crystal; theory; remark; result
melt-quenched amorphous Al0.63Zr0.27Hf0.1O1.685; r2SCAN+rVV10; a learned potential made the glass; "mass density 4.754 g/cm3; E 157.340 GPa; ⟨CN_cation⟩ 5.316; mean bond length ⟨d⟩ 1.953 angstrom; formation energy per atom -3.402 eV/atom"
melt-quenched amorphous As0.5Sb0.14Se0.36; r2SCAN+rVV10; a learned potential made the glass; mass density 4.83 g/cm3
amorphous Al60Mg33Si7 oxide; r2SCAN+rVV10; a learned potential made the glass; mass density 3.05 g/cm3
amorphous Zn64Sn29Ga7 oxide; r2SCAN+rVV10; a learned potential made the glass; "mass density 5.977 g/cm3; E 103.514 GPa; ⟨CN_cation⟩ 4.784; mean bond length ⟨d⟩ 2.010 angstrom; formation energy per atom -1.670 eV/atom"
a-Fe0.65Ni0.13B0.22; r2SCAN; a learned potential made the glass; "mass density 7.467 g/cm3; average coordination number 12.09; mean bond length ⟨d⟩ 2.447 angstrom; formation energy per atom -0.003 eV/atom"
melt-quenched amorphous La0.5Hf0.4Pb0.1O1.65; r2SCAN+rVV10; a learned potential made the glass; mass density 7.67 g/cm3
amorphous Si90Ba10 oxynitride with 71% N; r2SCAN+rVV10; a learned potential made the glass; "mass density 3.247 g/cm3; E 159.517 GPa; ⟨CN_cation⟩ 4.371; mean bond length ⟨d⟩ 1.929 angstrom; formation energy per atom -1.591 eV/atom"
a-Al₃₃Sr₈.₈O₅₈.₂; r2SCAN+rVV10; a learned potential made the glass; mass density 3.37 g/cm3
melt-quenched amorphous Ge0.32Sb0.16Te0.21Se0.31; r2SCAN+rVV10; a learned potential made the glass; "mass density 5.247 g/cm3; E 26.134 GPa; average coordination number 2.847; mean bond length ⟨d⟩ 2.621 angstrom; formation energy per atom -0.058 eV/atom"
melt-quenched amorphous Ti0.63Ta0.24La0.13O2.055; r2SCAN+rVV10; a learned potential made the glass; mass density 5.51 g/cm3
amorphous In71Sn18Mg6Ga5 oxide; r2SCAN+rVV10; a learned potential made the glass; "mass density 6.689 g/cm3; E 115.986 GPa; ⟨CN_cation⟩ 5.678; mean bond length ⟨d⟩ 2.128 angstrom; formation energy per atom -1.853 eV/atom"
melt-quenched amorphous B0.63Si0.19Al0.18O1.595; r2SCAN+rVV10; a learned potential made the glass; "mass density 2.068 g/cm3; E 42.472 GPa; ⟨CN_cation⟩ 3.410; mean bond length ⟨d⟩ 1.508 angstrom; formation energy per atom -2.704 eV/atom"
melt-quenched amorphous SiYAlOxNy (Si:Y:Al = 42:30:28, O:N = 89:11); a learned potential; -; "mass density 3.504 g/cm3; number density n 77.264 atoms/nm³; ⟨CN_cation⟩ 4.854"
melt-quenched amorphous Bi0.16Nb0.15Te0.69O1.995; r2SCAN+rVV10; a learned potential made the glass; "mass density 5.904 g/cm3; E 50.731 GPa; ⟨CN_cation⟩ 4.551; mean bond length ⟨d⟩ 2.043 angstrom; formation energy per atom -1.446 eV/atom"
amorphous Ti65Bi20Pb15 oxide; r2SCAN+rVV10; a learned potential made the glass; mass density 5.85 g/cm3
melt-quenched amorphous SiAlCaOxNy (Si:Al:Ca = 68:18:14, O:N = 75:25); r2SCAN+rVV10; a learned potential made the glass; "mass density 2.787 g/cm3; E 121.485 GPa; ⟨CN_cation⟩ 4.404; mean bond length ⟨d⟩ 1.851 angstrom; formation energy per atom -2.558 eV/atom"
a-Si₁₈.₄Y₁₀.₃Mg₉.₆O₆₁.₈; a learned potential; -; "mass density 3.387 g/cm3; number density n 76.832 atoms/nm³; ⟨CN_cation⟩ 4.944"
amorphous Ge22Se78; r2SCAN+rVV10; a learned potential made the glass; mass density 4.19 g/cm3
melt-quenched amorphous W0.56B0.1N0.34; r2SCAN; a learned potential made the glass; mass density 14.6 g/cm3
melt-quenched amorphous SiAlOxNy (Si:Al = 79:21, O:N = 30:70); r2SCAN+rVV10; a learned potential made the glass; "mass density 2.926 g/cm3; E 201.268 GPa; ⟨CN_cation⟩ 4.032; mean bond length ⟨d⟩ 1.742 angstrom; formation energy per atom -1.629 eV/atom"
amorphous Ag20Te66Se14; r2SCAN+rVV10; a learned potential made the glass; "mass density 6.382 g/cm3; E 29.160 GPa; average coordination number 3.413; mean bond length ⟨d⟩ 2.820 angstrom; formation energy per atom 0.057 eV/atom"
melt-quenched amorphous Zn0.66Si0.22Ga0.12O1.28; r2SCAN+rVV10; a learned potential made the glass; "mass density 4.621 g/cm3; E 89.790 GPa; ⟨CN_cation⟩ 4.169; mean bond length ⟨d⟩ 1.896 angstrom; formation energy per atom -2.029 eV/atom"
melt-quenched amorphous Ge0.36Se0.64; r2SCAN+rVV10; a learned potential made the glass; mass density 4.20 g/cm3
melt-quenched amorphous SiBOxNy (Si:B = 62:38, O:N = 70:30); r2SCAN+rVV10; a learned potential made the glass; "mass density 2.310 g/cm3; E 90.853 GPa; ⟨CN_cation⟩ 3.586; mean bond length ⟨d⟩ 1.583 angstrom; formation energy per atom -2.188 eV/atom"